First-principles data

harmonic transition-state theory on optB88-vdW//rev-vdW-DF2 run on the reaction CH3CH2I* → C2H5* + I* on Ru(0001) precovered with 4.9 C2H5 per nm², 1.02 nm² cell (remark: the same calculation in rev-vdW-DF2 missed its lab check on clean surfaces' barriers; the layer has a lower arrangement that the search missed; the program warned about an electronic state; the search may have missed a lower arrangement of the layer; any barrier to entering the layer is left out) finished: decadic logarithm of the reactive sticking coefficient at 300 °C in the absence of blocking by the layer = 0.0
harmonic transition-state theory on r²SCAN+rVV10//rev-vdW-DF2 run on surface reaction AlI₃_ad → AlI₂_ad + I_ad on Al-terminated Al₃Ti(110) in the presence of 15.0 coadsorbed F per nm², periodic surface cell of 1.4 square nanometres (remark: the same calculation in rev-vdW-DF2 missed its lab check on clean surfaces' barriers; the layer has a lower arrangement that the search missed; the surface itself rearranges; the layer rearranges into a higher form than its reference, and a lower one may exist; may include a further rebuilding of the surface; any barrier to entering the layer is left out; only an estimate, as no saddle converged; may be too fast, as any rise to the separated fragments isn't counted) finished: decadic logarithm of the reactive sticking coefficient at 300 °C in the absence of blocking by the layer = -5.8
harmonic transition-state theory on RPBE//rev-vdW-DF2 run on the reaction Ir(EtCp)(chd)* → Ir(EtCp)* + chd* on Ir(211) precovered with 7.7 NH per nm², 1.82 nm² cell, chd: 1,3-cyclohexadiene (remark: the barrier may be too high, as the path starts above the reactants' lowest state; may be too fast, as any rise to the separated fragments isn't counted) finished: decadic logarithm of the reactive sticking coefficient at 300 °C in the absence of blocking by the layer = -34.1
harmonic transition-state theory on rev-vdW-DF2 run on the reaction Al(N(CH3)2)3* → Al(N(CH3)2)2* + N(CH3)2* on Al/Sc-terminated Al3Sc(111) precovered with 6.9 Cl per nm², 2.03 nm² cell (remark: this method missed its lab check on clean surfaces' barriers; may be too fast, as any rise to the separated fragments isn't counted) finished: decadic logarithm of the reactive sticking coefficient at 300 °C in the absence of blocking by the layer = -1.8
harmonic transition-state theory on RPBE//rev-vdW-DF2 run on transfer of one hydrogen atom from Co(CH₂CHCH₂)(CO)₃* to the surface, leaving Co(CH₂CHCH)(CO)₃*, on Co/Si-terminated CoSi(100) at an initial coverage of 20.5 Co* per nm², periodic surface cell of 1.56 square nanometres (remark: may include the slab's own magnetism; DFT didn't follow the whole path; may be too fast, as any rise to the separated fragments isn't counted) finished: log10 γ at 300 °C, γ = reaction probability per gas-surface collision = -1.9
harmonic transition-state theory on r²SCAN+rVV10//rev-vdW-DF2 run on Mo(C₆H₆)(CO)₃* → Mo(cyclo[CCHCHCHCHCH])(CO)₃* + H* on NH-precovered Mo(110) (9.1 NH/nm²), periodic surface cell of 1.75 square nanometres (remark: the same calculation in rev-vdW-DF2 missed its lab check on clean surfaces' barriers; the barrier may be too high, as the path starts above the reactants' lowest state; counts from the reactant's rearranged layer; the top may be too high, as its layer is in a higher form than the reactant's; may be too fast, as any rise to the separated fragments isn't counted) finished: decadic logarithm of the reactive sticking coefficient at 300 °C in the absence of blocking by the layer = 0.0
harmonic transition-state theory on rev-vdW-DF2 run on the reaction SiH3N(CH3)2* → SiH2N(CH3)2* + H* on Si-terminated C54-TiSi2(111) precovered with 3.9 (Cp) per nm², 1.82 nm² cell (remark: this method missed its lab check on clean surfaces' barriers; the layer has a lower arrangement that the search missed; getting through the layer probably has a higher barrier; may be too fast, as any rise to the separated fragments isn't counted) finished: decadic logarithm of the reactive sticking coefficient at 300 °C in the absence of blocking by the layer = -8.1
harmonic transition-state theory on r²SCAN+rVV10//rev-vdW-DF2 run on the reaction Ni(EtCp)2* → Ni(EtCp)* + (EtCp)* on Ni/Si-terminated NiSi(111) precovered with 3.9 CH3 per nm², 1.54 nm² cell (remark: the same calculation in rev-vdW-DF2 missed its lab check on clean surfaces' barriers; a lower path may have been missed; any barrier to entering the layer is left out; DFT didn't follow the whole path; may be too fast, as any rise to the separated fragments isn't counted) finished: decadic logarithm of the reactive sticking coefficient at 300 °C in the absence of blocking by the layer = -4.8
harmonic transition-state theory on rev-vdW-DF2 run on surface reaction SiHCl₃_ad → SiCl₃_ad + H_ad on Si-terminated NbSi₂(10-12) in the presence of 6.5 coadsorbed Br per nm², periodic surface cell of 1.53 square nanometres (remark: this method missed its lab check on clean surfaces' barriers; the barrier may be too high, as the path starts above the reactants' lowest state; the surface itself rearranges; the layer rearranges into a higher form than its reference, and a lower one may exist; may be too fast, as any rise to the separated fragments isn't counted) finished: decadic logarithm of the reactive sticking coefficient at 300 °C in the absence of blocking by the layer = -13.0
harmonic transition-state theory on RPBE//rev-vdW-DF2 run on WCl₆* → WCl₅* + Cl* on H-precovered, Si-terminated tetragonal WSi₂(112) (7.2 H/nm²), periodic surface cell of 1.24 square nanometres (remark: the layer rearranges into a higher form than its reference, and a lower one may exist; any barrier to entering the layer is left out; no saddle, and the path may rise further; may be too fast, as any rise to the separated fragments isn't counted) finished: decadic logarithm of the reactive sticking coefficient at 300 °C in the absence of blocking by the layer = 0.0
harmonic transition-state theory on RPBE//rev-vdW-DF2 run on adsorbed Rh(acac)(CO)₂ → adsorbed Rh(acac)(CO) + adsorbed CO on Rh(211) pre-covered by CH₃ at 5.6 nm⁻², 1.78 nm² cell, acac: acetylacetonate (remark: may be too fast, as any rise to the separated fragments isn't counted) finished: decadic logarithm of the reactive sticking coefficient at 300 °C in the absence of blocking by the layer = -16.9
harmonic transition-state theory on optB88-vdW//rev-vdW-DF2 run on the reaction Al(CH3)Cl2* → Al(CH3)Cl* + Cl* on Al/Co-terminated CoAl(110) precovered with 13.2 Al per nm², 0.91 nm² cell (remark: the same calculation in rev-vdW-DF2 missed its lab check on clean surfaces' barriers; the saddle has no imaginary mode on a rigid slab; may be too fast, as any rise to the separated fragments isn't counted; a reactant or product has no intact minimum; further bonds break past the saddle) finished: log10 γ at 300 °C, γ = reaction probability per gas-surface collision = 0.0